Calculated properties

We ran r²SCAN+rVV10 on RbTiCl3 (space group P63/mmc) and found that its energy relative to the most stable decomposition products is -37 meV/atom.
We ran r²SCAN on Gd1 S2 Tl1 (space group R-3m) and found that its cell volume per atom is 26.8 Å³ per atom.
We ran r²SCAN on In3 Zr1 (space group Pm-3m) and found that its E_form is -0.28 eV/atom.
When Co1 Ge1 Ni1 (space group P6_3/mmc) is calculated with r²SCAN, the highest magnetic moment on any atom is 1.08 Bohr magnetons, the spontaneous magnetization is 0.00 T, the abs((N_↑ − N_↓)/(N_↑ + N_↓)) at E_F is 0.0 % and the energy of the lowest non-ferromagnetic order relative to the ferromagnetic state is -24 meV per magnetic atom.
When LiMnBO3 (space group P-6) is calculated with r²SCAN, the E_form is -2.35 eV/atom.
We ran r²SCAN on Hf1 Zn1(100) surface (space group Pm-3m) and found that its surface energy σ is 2.18 J m⁻².
We ran HSE06+D3 on Pt6S5Br2 (space group I-4m2) and found that its E_form is -0.50 eV/atom.
When Na1 Os2 Si2 (space group I4/mmm) is calculated with r²SCAN+rVV10, the theoretical density is 9.39 g/cm^3, the energy relative to the most stable decomposition products is 114 meV/atom and the Fermi-level density of states is 0.58 per eV per atom.
When PaOF3 (space group C2/m) is calculated with r²SCAN+rVV10, the cell volume per atom is 14.1 Å³ per atom.
We ran PBE on Au1 Cs2 Na1 (space group R-3m) and found that its theoretical density is 3.24 g/cm^3, its energy relative to the most stable decomposition products is 63 meV/atom, its cohesive energy is 1.51 eV/atom and its Fermi-level density of states is 0.50 per eV per atom.
When Fe2 Sn1 (space group Fd-3m) is calculated with PBE, the theoretical density is 8.60 g/cm^3, the cohesive energy is 4.17 eV/atom and the Fermi-level density of states is 1.04 per eV per atom.
When L10 PdZn is calculated with r²SCAN, the theoretical density is 10.25 g/cm^3, the cohesive energy is 3.38 eV/atom and the Fermi-level density of states is 0.20 per eV per atom.
When Al5 Ni1 Tb3 (space group P-62m) is calculated with r²SCAN, the E_form is -0.60 eV/atom.
We ran r²SCAN on Cd1 O6 Sr2 W1 (space group C2/m) and found that its E_form is -2.62 eV/atom.
We ran r²SCAN on Gd3ScO6 (space group R-3) and found that its highest magnetic moment on any atom is 6.84 Bohr magnetons, its spontaneous magnetization is 0.00 T and its energy of the lowest non-ferromagnetic order relative to the ferromagnetic state is -4 meV per magnetic atom.
When iron(III) fluoride (FeF3) (space group C222_1) is calculated with r²SCAN+U, the net magnetic moment μ is 0.00 μ_B/atom.
When Pd5 Sb3 Sr1 (space group Cmcm) (NSP calculation) is calculated with r²SCAN, the cell volume per atom is 21.3 Å³ per atom.
When C1 Gd2 S1 (space group R-3m) is calculated with PBE, the E_form is -1.23 eV/atom.
We ran PBE on iron(III) tantalate (FeTaO4) (space group I4_1md) and found that its cell volume per atom is 11.3 Å³ per atom.
When H6 Ir1 Mg1 Na1 (space group P3m1) is calculated with r²SCAN, the cell volume per atom is 10.2 Å³ per atom.
When Ag1 Ga1 Mn2 Se4 (space group Pmn2_1) is calculated with r²SCAN+rVV10, the E_form is -0.71 eV/atom.
When Bi1 Mg1 O6 Pd1 Rb1 (space group P6_322) is calculated with r²SCAN+rVV10, the theoretical density is 5.15 g/cm^3, the energy relative to the most stable decomposition products is 12 meV/atom and the cohesive energy is 4.11 eV/atom.
We ran scattering in proportion to the density of states in r²SCAN with spin-orbit coupling on Cu3 K3 Sb2 (space group R-3m) (temperature: 300, doping: 20) and found that its S (n-type, 10²⁰ cm⁻³, 300 K, τ ∝ 1/DOS) is -94 μV K⁻¹ and its p-type Seebeck coefficient S (10²⁰ cm⁻³, 300 K, DOS-proportional scattering) is 244 μV K⁻¹.
We ran r²SCAN+rVV10 on CsBr2F (space group P21/m) and found that its cell volume per atom is 34.7 Å³ per atom.